r2SCAN+rVV10 run on ZrCp(NMe2)3 adsorbed on α-cristobalite SiO2(101) with 4.9 F per nm², coverage 0.61 per nm², intact (remark: at best metastable, as a reacted form is lower in r2SCAN+rVV10) finished: shortest nonbonded Zr···F distance between adsorbate Zr and surface F = 3.48 angstrom, largest adsorption-induced change in Zr-C bond length = -0.045 angstrom, largest adsorption-induced change in Zr-N bond length = 0.026 angstrom